Computed values

- TiAl₂ (#65), axes a < c < b: r2SCAN + Boltzmann transport with electron-phonon scattering (remark: this method missed its lab check on Hall coefficients for a constant mean free path) ordinary weak-field Hall coefficient at 295 K (negative if electron-like) (field along a) -5.81 ×10⁻¹⁰ m³/C, ordinary weak-field Hall coefficient at 295 K (negative if electron-like) (field along b) -2.39 ×10⁻¹⁰ m³/C, ordinary weak-field Hall coefficient at 295 K (negative if electron-like) (field along c) 1.04 ×10⁻¹⁰ m³/C, ordinary weak-field Hall coefficient at 295 K (negative if electron-like) (averaged over directions) -2.38 ×10⁻¹⁰ m³/C, phonon-limited Hall mobility at 295 K (from the means over directions) 15 cm²/(V s)
- YPt2Si2 (I4/mmm), r2SCAN structure: r2SCAN + Boltzmann transport with a constant mean free path (remark: this method missed its lab check) ordinary weak-field Hall coefficient at 295 K (negative if electron-like) (field along a) 1.59 ×10⁻¹⁰ m³/C, ordinary weak-field Hall coefficient at 295 K (negative if electron-like) (field along c) -0.165 ×10⁻¹⁰ m³/C, ordinary weak-field Hall coefficient at 295 K (negative if electron-like) (averaged over directions) 1.01 ×10⁻¹⁰ m³/C
- ZrNiAl-type AlPdY, r2SCAN structure: PBEsol + Boltzmann transport with a constant mean free path (remark: the same calculation in r2SCAN missed its lab check; may not be converged; so anisotropic that a polycrystal's value can lie far from the mean) ordinary weak-field Hall coefficient at 295 K (negative if electron-like) (field along a) 0.722 ×10⁻¹⁰ m³/C, ordinary weak-field Hall coefficient at 295 K (negative if electron-like) (field along c) 0.499 ×10⁻¹⁰ m³/C, ordinary weak-field Hall coefficient at 295 K (negative if electron-like) (averaged over directions) 0.647 ×10⁻¹⁰ m³/C
- Pd₁₅P₂ (#148), r2SCAN structure: LAK + Boltzmann transport with a constant relaxation time (remark: the same calculation in r2SCAN missed its lab check on Hall coefficients for a constant mean free path; the mean Hall coefficient's sign depends on the scattering that is assumed) ordinary weak-field Hall coefficient at 295 K (negative if electron-like) (field along a) -7.30 ×10⁻¹⁰ m³/C, ordinary weak-field Hall coefficient at 295 K (negative if electron-like) (field along c) -4.78 ×10⁻¹⁰ m³/C, ordinary weak-field Hall coefficient at 295 K (negative if electron-like) (averaged over directions) -6.46 ×10⁻¹⁰ m³/C
- Rh3P2 (P-4m2), r2SCAN structure: r2SCAN + Boltzmann transport with a constant mean free path (remark: this method missed its lab check; the lattice has imaginary phonons at 295 K in one or more functionals) ordinary weak-field Hall coefficient at 295 K (negative if electron-like) (field along a) 1.29 ×10⁻¹⁰ m³/C, ordinary weak-field Hall coefficient at 295 K (negative if electron-like) (field along c) -0.260 ×10⁻¹⁰ m³/C, ordinary weak-field Hall coefficient at 295 K (negative if electron-like) (averaged over directions) 0.777 ×10⁻¹⁰ m³/C
- RhYGe (#62), r2SCAN structure, axes b < a < c: r2SCAN+SOC + Boltzmann transport with a constant relaxation time (remark: the same calculation in r2SCAN missed its lab check on Hall coefficients for a constant mean free path) ordinary weak-field Hall coefficient at 295 K (negative if electron-like) (field along a) 2.77 ×10⁻¹⁰ m³/C, ordinary weak-field Hall coefficient at 295 K (negative if electron-like) (field along b) 2.49 ×10⁻¹⁰ m³/C, ordinary weak-field Hall coefficient at 295 K (negative if electron-like) (field along c) -2.89 ×10⁻¹⁰ m³/C, ordinary weak-field Hall coefficient at 295 K (negative if electron-like) (averaged over directions) 0.789 ×10⁻¹⁰ m³/C
- Sr (Im-3m), r2SCAN structure: r2SCAN + Boltzmann transport with a constant mean free path (remark: this method missed its lab check; the bands' parts of the mean Hall coefficient nearly cancel, so unequal scattering could change even its sign) ordinary weak-field Hall coefficient at 295 K (negative if electron-like) 1.04 ×10⁻¹⁰ m³/C
- Cu3Au-type InZr₃, r2SCAN structure: r2SCAN+SOC + Boltzmann transport with a constant mean free path (remark: the same calculation in r2SCAN missed its lab check) ordinary weak-field Hall coefficient at 295 K (negative if electron-like) 3.67 ×10⁻¹⁰ m³/C